Computed values

Q: What does r2SCAN give for NiPt2Co (110) (space group Pmmm) (8.7 Å film)?
A: The density of states within about 0.2 eV of the Fermi level is 0.854 states/eV per atom, the spin polarisation near the Fermi level is -49.79 % and the largest spin moment on one atom is 2.200 μB.

Q: What does PBE give for the (10-10) surface of Fe2P-type Pt2Ge (space group P-62m) (5.9 Å film)?
A: The density of states within about 0.2 eV of the Fermi level is 0.485 states/eV per atom.

Task: estimate the r2SCAN result for O'3-NiNaO2 (100) (space group C2/m) (7.5 Å film) (remark: doubtful: the cell's symmetry or starting geometry may have kept it from a lower structure).
Answer: density of states within about 0.2 eV of the Fermi level 0.174 states/eV per atom, spin polarisation near the Fermi level -99.98 % and largest spin moment on one atom 0.663 μB

Q: What does LDA give for the (100) surface of TaNb3V2C6 (space group C2/m) (13.8 Å film)?
A: The density of states within about 0.2 eV of the Fermi level is 0.461 states/eV per atom.

Q: What does PBEsol give for CuCoRu2 (space group Pmmm) (remark: doubtful)?
A: The density of states within about 0.2 eV of the Fermi level is 1.359 states/eV per atom, the mean Fermi velocity is 3.002 10⁵ m/s, the shear modulus (Hill average) is 122.1 GPa, the Young's modulus (Hill average) is 319.4 GPa, the Poisson's ratio (Hill average) is 0.308 and the longitudinal speed of sound in a polycrystal is 6.274 km/s.

Task: estimate the WC result for a (100)-oriented film of InAg (about 7 Å thick (on the ordered crystal's own axes), with Sn for the outermost In) (remark: doubtful).
Answer: density of states within about 0.2 eV of the Fermi level 0.559 states/eV per atom

Q: What does optB86b-vdW give for the (001) surface of RuNiGe2 (space group P21) (14.2 Å film)?
A: The density of states within about 0.2 eV of the Fermi level is 0.537 states/eV per atom.

Task: estimate the r2SCAN result for Rh2YGe2 (100) (space group I4/mmm) (6.1 Å film).
Answer: density of states within about 0.2 eV of the Fermi level 0.548 states/eV per atom

Q: What does LDA give for IrTiO4 (100) (space group Cmmm) (9.6 Å film)?
A: The density of states within about 0.2 eV of the Fermi level is 0.601 states/eV per atom.

Task: estimate the PBE result for TaSi2C2Sn (11-20) (space group P3m1) (7.8 Å film).
Answer: density of states within about 0.2 eV of the Fermi level 0.337 states/eV per atom

Task: estimate the PBEsol result for D022 Ni3V.
Answer: density of states within about 0.2 eV of the Fermi level 0.659 states/eV per atom and mean Fermi velocity 2.744 10⁵ m/s

Q: What does WC give for the (100) surface of HfNiSi2 (space group Pmn21) (3.8 Å film)?
A: The density of states within about 0.2 eV of the Fermi level is 0.416 states/eV per atom.

Q: What does rev-vdW-DF2 give for the (001) surface plane of naquite (FeSi) (6.7 Å film) (remark: doubtful: the average over energy may be far from the value at the Fermi level itself, and can even change the other way)?
A: The density of states within about 0.2 eV of the Fermi level is 1.504 states/eV per atom.

Task: estimate the PBEsol result for ZnAg3 (space group Pm-3m).
Answer: density of states within about 0.2 eV of the Fermi level 0.269 states/eV per atom and mean Fermi velocity 12.32 10⁵ m/s

Q: What does r²SCAN+rVV10 give for TiCrC2 (space group R-3m)?
A: The density of states within about 0.2 eV of the Fermi level is 0.451 states/eV per atom and the mean Fermi velocity is 3.068 10⁵ m/s.

Q: What does LDA give for α-Ga (010) (7.6 Å film)?
A: The density of states within about 0.2 eV of the Fermi level is 0.408 states/eV per atom.

Q: What does optB88-vdW give for ZrSnSe4 (space group P2/m)?
A: The density of states within about 0.2 eV of the Fermi level is 0.246 states/eV per atom.

Task: estimate the LDA result for a (11-20)-oriented film of MoC (about 7 Å thick, with P for the outermost C).
Answer: density of states within about 0.2 eV of the Fermi level 0.565 states/eV per atom

Q: What does PBEsol give for CdNa (010) (space group Pmmn) (5.2 Å film) (remark: doubtful)?
A: The density of states within about 0.2 eV of the Fermi level is 0.498 states/eV per atom.

Q: What does optB86b-vdW give for GaInNAs (space group P3m1)?
A: The density of states within about 0.2 eV of the Fermi level is 0.110 states/eV per atom.

Task: estimate the PBE+rVV10L result for ZnNiCaP2 (100) (space group I-4m2) (7.7 Å film) (remark: doubtful).
Answer: density of states within about 0.2 eV of the Fermi level 0.497 states/eV per atom

Task: estimate the PBEsol result for the (010) surface of Pt5NiSi3 (space group Amm2) (16.9 Å film).
Answer: density of states within about 0.2 eV of the Fermi level 0.244 states/eV per atom

Q: What does rev-vdW-DF2 give for a 2D form of SnHfSe2Te2 (space group Pm) (1 layer)?
A: The density of states within about 0.2 eV of the Fermi level is 0.207 states/eV per atom.

Q: What does LDA give for a (100)-oriented film of MnP (about 8 Å thick, with Te for the outermost P)?
A: The density of states within about 0.2 eV of the Fermi level is 0.785 states/eV per atom, the spin polarisation near the Fermi level is -36.68 % and the largest spin moment on one atom is 2.901 μB.